We ran r2SCAN on a substitutional mercury impurity at the lithium site (site 2 of 2) in ZrLi2TeO6 in R3 (site fraction 1/8) and found that its lattice constant a is 5.274 Å, its cell length c is 13.93 Å, its average of the 3 shortest interatomic distances from the doping site is 2.160 Å and its relative variation of the volume per atom is 4.363 %.

We ran PBEsol on Hf2Zr2C3 in R3m and found that its lattice constant a is 3.288 Å and its cell length c is 31.97 Å.

When PtPdTe2 in R3m is calculated with PBEsol, the lattice constant a is 3.989 Å, the cell length c is 19.45 Å, the calculated density is 10.35 g cm⁻³, the mean nearest-neighbor separation is 2.615 Å and the closest atom–atom distance is 2.614 Å.

We ran PBE+D3(BJ) on In substituting for Sn in ZrSnS3Se in P3m1 (1 in 4) and found that its lattice constant a is 3.685 Å, its cell length c is 11.55 Å, its average of the 6 shortest interatomic distances from the doping site is 2.620 Å and its relative variation of the volume per atom is -1.617 %.

When a substitutional arsenic impurity at the germanium site (next to 2 Ge and 8 Mo) in Mo5Ge3 in I4/mcm (8.33% As doping) is calculated with PBE, the lattice constant a is 9.881 Å, the cell length c is 4.999 Å, the average of the 10 shortest interatomic distances from the doping site is 2.660 Å and the relative variation of the volume per atom is 0.039 %.

When Zn substituting for Al (site 1 of 7) in Al7AsSb6 in R3m (3.57% Zn) is calculated with r2SCAN, the lattice constant a is 4.314 Å, the cell length c is 74.32 Å, the average of the 4 shortest interatomic distances from the doping site is 2.624 Å and the relative variation of the volume per atom is -0.214 %.

We ran r2SCAN on a substitutional oxygen impurity at the nitrogen site (next to 1 Hf and 5 Ti) in ordered Hf0.25Ti0.75N in Cmmm (12.5% O doping) and found that its lattice constant a is 6.118 Å, its lattice parameter b is 8.648 Å, its cell length c is 3.070 Å, its average of the 6 shortest interatomic distances from the doping site is 2.269 Å and its relative variation of the volume per atom is 0.694 %.

We ran PBEsol on a substitutional arsenic dopant in hexagonal diamond (C) (site fraction 1/48) and found that its lattice constant a is 2.529 Å, its cell length c is 4.218 Å, its average of the 4 shortest interatomic distances from the doping site is 1.795 Å and its relative variation of the volume per atom is 3.849 %.

We ran PBEsol on Cu2GaBSe4 in I-4 and found that its lattice constant a is 5.384 Å, its cell length c is 10.44 Å, its calculated density is 5.744 g cm⁻³, its mean nearest-neighbor separation is 2.198 Å and its closest atom–atom distance is 2.080 Å.

When InAl4Sb5 in Cm is calculated with PBEsol, the lattice constant a is 7.638 Å, the lattice parameter b is 4.412 Å and the cell length c is 18.17 Å.

When LiNaSiH6 in F-43m is calculated with r2SCAN, the lattice constant a is 6.976 Å, the calculated density is 1.253 g cm⁻³, the mean nearest-neighbor separation is 1.722 Å and the closest atom–atom distance is 1.590 Å.

We ran r2SCAN on a substitutional gallium impurity at the silicon site (site 2 of 5) in ordered Si2.5Ge0.5N4 in Cc (site fraction 1/10) and found that its lattice constant a is 7.857 Å, its lattice parameter b is 13.73 Å, its cell length c is 5.699 Å, its average of the 4 shortest interatomic distances from the doping site is 1.876 Å and its relative variation of the volume per atom is 2.367 %.